Calculated properties

Compound & Space group & System & Theory & Mean atomic volume [Å3/atom] \\
\hline
trigonal YLuO$_{3}$ & P3m1, trigonal & +2.4% uniaxial strain along [0001] & MACE-MPA-0 (machine-learned potential) & 13.4 \\
Cs2PbSe3 & C2/m & - & PBEsol & 40.1 \\